First-principles data

We ran r²SCAN on VYB4 (space group Pbam) and found that its absorption cross section per particle volume (C_abs/V) for a small sphere immersed in water, 400 to 700 nm is 14 μm²/μm³ and its absorption cross section per particle volume (C_abs/V) for a small sphere immersed in water, 700 to 1350 nm is 5.1 μm²/μm³.
When Zr2Si2SeS (space group P4mm) is calculated with r²SCAN, the avg. Bader charge (Zr) is 1.76 e, the avg. Bader charge (Si) is -0.61 e, the avg. Bader charge (Se) is -1.08 e and the avg. Bader charge (S) is -1.20 e.